r2SCAN, for its lowest face predicts that RbSc9Zr4O2 [#187] has a work function of 2.71 eV.